Within DFT (PBEsol), NiCu2 (P-62m) is found to have a formation energy from the elements of 0.07 eV/atom. Within SevenNet-l3i5 (machine-learned potential), LaPtZn (P63/mmc) (remark: doubtful: it relaxed to a cell whose proportions differ from the given one's by over 8%) is found to have a formation energy from the elements of -0.91 eV/atom. Within PET-MAD-S 1.6 (machine-learned potential), RbLi2SbBr6 (R-3) is found to have a formation energy from the elements of -1.50 eV/atom. LaIrSn3 (I4mm) was studied in vdW-DF-cx, where its formation energy from the elements equals -0.53 eV/atom. Mn2FeCoNi8 (Fmmm) was studied in MS-PBEl (remark: not the ground state; doubtful: it includes the strain energy of another functional's geometry), where its formation energy from the elements equals -0.07 eV/atom. Within HSE06 hybrid DFT, TaZn2 (I4/mmm) is found to have a formation energy from the elements of -0.05 eV/atom. HfPt3Zr4N2 (Fmmm) was studied in r2SCAN+SOC, where its formation energy from the elements equals -0.53 eV/atom. BaSrAsI (R3m) was studied in PET-OMat-S (machine-learned potential), where its formation energy from the elements equals -1.51 eV/atom.